First-principles data

MgHg2S3 in Imm2, (010) surface, ending in HgS over MgS by r2SCAN+rVV10 => tensile surface stress averaged over directions 0.0 N/m
Cu7Ag in Pmmm, (001) surface, ending in half a plane of Ag over Cu by DFT-r2SCAN => tensile surface stress averaged over directions 1.8 N/m
(10-10)-oriented Ti2PbC MAX phase surface, terminated by Pb (out of Ti2Pb) over 2 Ti (out of Ti2Pb) and 2 C by DFT-r2SCAN => tensile surface stress averaged over directions 2.7 N/m
(10-10)-oriented Ti2TlC surface in P6_3/mmc, terminated by Tl (out of Ti2Tl) over 2 Ti (out of Ti2Tl) and 2 C by DFT-r2SCAN => tensile surface stress averaged over directions 2.2 N/m
LaCo2AsN in Cmcm, (001) surface, ending in half a plane of LaAs over Co by DFT-r2SCAN => tensile surface stress averaged over directions 0.5 N/m
(110)-oriented Mg2Rh5GeB2 surface in P4/mbm, terminated by half a plane of Ge over MgRh2 by DFT-r2SCAN => tensile surface stress averaged over directions 1.7 N/m
(0001)-oriented BaCuSb surface in P6_3/mmc, terminated by half a plane of Ba over CuSb by r2SCAN+rVV10 => tensile surface stress averaged over directions 0.3 N/m
(001)-oriented BaRu2Ge2 surface in Fddd, terminated by half a plane of Ru over BaGe2 by DFT-r2SCAN => tensile surface stress averaged over directions 1.2 N/m
(010)-oriented AgScCr2O8·2H2O surface in P-1, terminated by H over half a plane of O2H2 and O by DFT-r2SCAN => tensile surface stress averaged over directions 1.1 N/m
(110)-oriented RhSn2 surface in Cmce, terminated by Sn over Rh by DFT-r2SCAN => tensile surface stress averaged over directions 0.9 N/m
(101)-oriented AgHg2GaS4 surface in I-42m, terminated by half a plane of Ag over S by DFT-r2SCAN => tensile surface stress averaged over directions -0.3 N/m
(110)-oriented TbB6 surface in Pm-3m, terminated by half a plane of TbB2 over 2 B by DFT-r2SCAN => tensile surface stress averaged over directions 1.7 N/m